Calculated properties

We ran HSE on the nitrogen–nitrogen complex (NO–NO) in hexagonal germania (charge-state-specific ground-state geometry) (remark: not checked against measurements) and found that its change in defect formation energy at -1.5% volumetric strain under hydrostatic deformation, charge state 0 is -74 meV, its change in defect formation energy at +1.5% volumetric strain under hydrostatic deformation, charge state 0 is 78 meV, its ΔE_form (-2% biaxial strain, (001) plane, q = 0) is -206 meV, its ΔE_form (+2% biaxial strain, (001) plane, q = 0) is 221 meV, its strain-induced shift in formation energy for the lowest-energy defect orientation, uniaxial stress along [100], -1% strain, q = 0 is -110 meV and its strain-induced shift in formation energy for the lowest-energy defect orientation, uniaxial stress along [100], +1% strain, q = 0 is -29 meV.

We ran HSE on the calcium–vacancy complex (CaAl–VO) in α-aluminum oxide (charge-state-specific ground-state geometry) (remark: not checked against measurements) and found that its shift of the defect formation energy on -1.5% hydrostatic volume change, q = -1, Fermi level pinned at the valence band maximum is 231 meV, its shift of the defect formation energy on +1.5% hydrostatic volume change, q = -1, Fermi level pinned at the valence band maximum is -235 meV, its formation energy at -2% (001) biaxial strain relative to the unstrained crystal, charge state -1, Fermi level at the valence band maximum is 533 meV, its formation energy at +2% (001) biaxial strain relative to the unstrained crystal, charge state -1, Fermi level at the valence band maximum is -786 meV, its strain-induced shift in formation energy for the lowest-energy defect orientation, uniaxial stress along [100], -1% strain, q = -1, EF = E_VBM is 88 meV and its strain-induced shift in formation energy for the lowest-energy defect orientation, uniaxial stress along [100], +1% strain, q = -1, EF = E_VBM is -141 meV.

When the chlorine–scandium complex (ClC–ScSi) in 4H-silicon carbide in #186 (charge-state-specific ground-state geometry) is calculated with HSE (remark: not checked against measurements), the shift of the defect formation energy on -1.5% hydrostatic volume change, q = +1, Fermi level pinned at the valence band maximum is 430 meV, the shift of the defect formation energy on +1.5% hydrostatic volume change, q = +1, Fermi level pinned at the valence band maximum is -423 meV, the formation energy at -2% (001) biaxial strain relative to the unstrained crystal, charge state +1, Fermi level at the valence band maximum is 1439 meV, the formation energy at +2% (001) biaxial strain relative to the unstrained crystal, charge state +1, Fermi level at the valence band maximum is -1267 meV, the strain-induced shift in formation energy for the lowest-energy defect orientation, uniaxial stress along [100], -1% strain, q = +1, EF = E_VBM is 319 meV and the strain-induced shift in formation energy for the lowest-energy defect orientation, uniaxial stress along [100], +1% strain, q = +1, EF = E_VBM is -247 meV.

When the lutetium–tin complex (LuHf–SnHf) in monoclinic hafnia in #14 (charge-state-specific ground-state geometry) is calculated with HSE (remark: not checked against measurements), the shift of the defect formation energy on -1.5% hydrostatic volume change, q = -1, Fermi level pinned at the valence band maximum is 124 meV, the shift of the defect formation energy on +1.5% hydrostatic volume change, q = -1, Fermi level pinned at the valence band maximum is -117 meV, the formation energy at -2% (001) biaxial strain relative to the unstrained crystal, charge state -1, Fermi level at the valence band maximum is 192 meV, the formation energy at +2% (001) biaxial strain relative to the unstrained crystal, charge state -1, Fermi level at the valence band maximum is -168 meV, the formation energy relative to the unstrained crystal at -1% strain under [100] uniaxial stress, charge -1, Fermi energy at the valence band edge is 72 meV and the formation energy relative to the unstrained crystal at +1% strain under [100] uniaxial stress, charge -1, Fermi energy at the valence band edge is -73 meV.

We ran HSE on the boron–bismuth complex (BSi–BiSi) in silicon (charge-state-specific ground-state geometry) and found that its change in defect formation energy at -1.5% volumetric strain under hydrostatic deformation, charge state 0 is -18 meV, its change in defect formation energy at +1.5% volumetric strain under hydrostatic deformation, charge state 0 is 16 meV, its formation energy shift for q = 0 under -2% in-plane biaxial strain on (001), energetically preferred orientation is -33 meV, its formation energy shift for q = 0 under +2% in-plane biaxial strain on (001), energetically preferred orientation is 24 meV, its strain-induced shift in formation energy for the lowest-energy defect orientation, uniaxial stress along [110], -1% strain, q = 0 is -15 meV and its strain-induced shift in formation energy for the lowest-energy defect orientation, uniaxial stress along [110], +1% strain, q = 0 is -2 meV.

When the calcium–gallium complex (Ca_Ga–Ga_i) in gallium nitride (charge-state-specific ground-state geometry) is calculated with HSE (remark: not checked against measurements), the change in defect formation energy at -1.5% volumetric strain under hydrostatic deformation, charge state 0 is 561 meV, the change in defect formation energy at +1.5% volumetric strain under hydrostatic deformation, charge state 0 is -547 meV, the ΔE_form (-2% biaxial strain, (001) plane, q = 0) is 715 meV, the ΔE_form (+2% biaxial strain, (001) plane, q = 0) is -810 meV, the strain-induced shift in formation energy for the lowest-energy defect orientation, uniaxial stress along [100], -1% strain, q = 0 is 73 meV and the strain-induced shift in formation energy for the lowest-energy defect orientation, uniaxial stress along [100], +1% strain, q = 0 is -190 meV.